compound, symmetry, method, result
ThCr2Si2-type Co₂PrSi₂, -, r2SCAN, Pr-5d N(EF) per eV per Pr atom 0.55; Co-3d N(EF) per eV per Co atom 0.62; Si-3p N(EF) per eV per Si atom 0.23
SnCu₄Mn, "F4̄3m, #216", r2SCAN, average Bader charge of Mn 0.80 e; average Bader charge of Cu -0.22 e; average Bader charge of Sn 0.09 e
Rb3NaW2O8, P-3m1, r²SCAN shifted to the HSE06 gap, long-wavelength index of refraction 1.73; ion-clamped dielectric constant 2.98; refractive index at 589 nm 1.75; long-wavelength birefringence 0.032; Δn(589 nm) 0.034; Abbe number Vd 43
InCu₄Mg, "F4̄3m, #216", r2SCAN, average Bader charge of Mg 1.60 e; average Bader charge of Cu -0.41 e; average Bader charge of In 0.05 e
VCaCs₂Cl₆, "Fm3̄m, #225", r²SCAN+U+rVV10, formation energy from the elements -2.3 eV/atom
VBiO₃F, "P2₁/c, #14", r²SCAN+U, electric field gradient (EFG) Vzz at bismuth nuclei -43.1 ×10²¹ V/m²; bismuth electric field gradient (EFG) asymmetry parameter 0.13; Bi quadrupolar coupling constant CQ (absolute value) 440 MHz; highest NQR transition frequency for Bi 73.2 MHz; electric field gradient (EFG) Vzz at vanadium nuclei 7.55 ×10²¹ V/m²; vanadium electric field gradient (EFG) asymmetry parameter 0.34
InPtPdY, "P6̄m2, #187", r2SCAN, unscreened Drude plasma energy 4.77 eV; smallest principal Drude plasma energy ħω_p 3.86 eV; lowest plasmon energy 12.15 eV; LSPR quality factor −ε′/ε″ (λ = 633 nm) 0.43; solar energy absorption of an opaque layer 38 %; daylight transmittance of a 10 nm film 41 %
In2Bi, I4/mmm, r²SCAN+rVV10, barycentre of the filled part of the Bi 6p band referenced to the Fermi energy -2.90 eV
IrBrF₂, "C2/m, #12", r²SCAN+rVV10, electron band mass 1.30 m_e
Mg2NiCu4Zn, P4/mmm, r2SCAN, reflectance at a wavelength of 450 nm 55 %; reflectance at a wavelength of 550 nm 71 %; reflectance at a wavelength of 633 nm 76 %; reflectance at a wavelength of 650 nm 76 %
SnZrHf₂N, "Cmcm, #63", r2SCAN, N quadrupolar coupling constant CQ (absolute value) 0.433 MHz; highest NQR transition frequency for N 0.425 MHz
SnFeAg₂S₄, "I4̄2m, #121", r2SCAN, average Bader charge of Ag 0.44 e; average Bader charge of Fe 1.09 e; average Bader charge of Sn 1.53 e; average Bader charge of S -0.88 e
CoMnFeP₃O₁₂, "Pm, #6", r²SCAN+U, number of electrons in occupied 3p states per P atom 1.0; mean energy of the filled phosphorus 3p states measured from the valence band edge -5.68 eV; number of electrons in occupied 2p states per O atom 5.0; mean energy of the filled oxygen 2p states measured from the valence band edge -3.52 eV
ZnZr6N4, Cmcm, r2SCAN, real part of the dielectric function at 633 nm -3.8; Im(ε) at 633 nm 18
CrAuS₂, "R3̄m, #166", r2SCAN, average spin moment per Cr atom including induced moments 3 μ_B
Zr₄GeAs, "P4/mcc, #124", r2SCAN, C11 247 GPa; C12 69.6 GPa; C13 75.7 GPa; C33 231 GPa; C44 107 GPa; C66 81.9 GPa
Ga₅Rh₂Sc₅, "Immm, #71", r2SCAN, unscreened Drude plasma energy 2.33 eV; smallest principal Drude plasma energy ħω_p 1.93 eV; lowest plasmon energy 14.34 eV; solar energy absorption of an opaque layer 46 %; daylight transmittance of a 10 nm film 24 %; hyperbolic bandwidth 0.00 eV
SnGaBa₂P, "P2₁/m, #11", HSE06, calculated band gap Eg 0.2 eV
Al₂CuBr₈, "C2/m, #12", r²SCAN+rVV10, VB1–VB2 splitting in the spin channel of the VBM 0.00 eV
CdPbS₂, "R3̄m, #166", r2SCAN, average QTAIM atomic volume of Pb 23.7 Å3; average QTAIM atomic volume of Cd 17.3 Å3; average QTAIM atomic volume of S 26.1 Å3
RuTaAs, "P6̄m2, #187", HSE06, calculated band gap Eg 0.0 eV
Ir₅Mo, "P6̄2m, #189", r2SCAN, interband imaginary permittivity ε″ at 0.5 eV 104; interband imaginary permittivity ε″ at 0.75 eV 76; interband imaginary permittivity ε″ at 1 eV 76; interband imaginary permittivity ε″ at 1.25 eV 56; interband imaginary permittivity ε″ at 1.5 eV 69; interband imaginary permittivity ε″ at 2 eV 43
Hg₂Rb₃Cl₅F₂, "I4/mmm, #139", r²SCAN+rVV10, calculated band gap Eg 1.0 eV
CaLa3N, Pm-3m, r²SCAN+rVV10, formation energy from the elements -0.5 eV/atom
Sc₃NaRb₂F₁₂, "R3̄m, #166", HSE06, calculated band gap Eg 8.3 eV
C5H6N3NaO7, P21/m, r²SCAN+rVV10, compression modulus 23 GPa
ZnNi₂MnN, "P4/mmm, #123", r2SCAN, average Bader charge of Mn 0.90 e; average Bader charge of Ni 0.21 e; average Bader charge of Zn 0.06 e; average Bader charge of N -1.38 e
SmZnGa, P63/mmc, r2SCAN, ratio of absorption cross-section to particle volume for a small sphere suspended in water at wavelengths of 400 to 700 nm 18 μm²/μm³; ratio of absorption cross-section to particle volume for a small sphere suspended in water at wavelengths of 700 to 1350 nm 6.7 μm²/μm³
Mn6CoRu, Cmmm, r2SCAN, C11 161 GPa; C12 103 GPa; C13 98.3 GPa; C22 212 GPa; C23 39.4 GPa; C33 205 GPa
TiPd2, I4/mmm, r2SCAN, average Bader charge of Ti 1.55 e; average Bader charge of Pd -0.77 e
C₁₄H₁₉NO, "C2, #5", r²SCAN+rVV10, H–N nearest-neighbor distance 1.01 angstrom; C–H nearest-neighbor distance 1.08 angstrom; C–O nearest-neighbor distance 1.24 angstrom; first-neighbor distance r(C–C) 1.39 angstrom
Zr6NbZn, Fmmm, r2SCAN, ratio of absorption cross-section to particle volume for a small sphere suspended in water at wavelengths of 400 to 700 nm 14 μm²/μm³; ratio of absorption cross-section to particle volume for a small sphere suspended in water at wavelengths of 700 to 1350 nm 3.8 μm²/μm³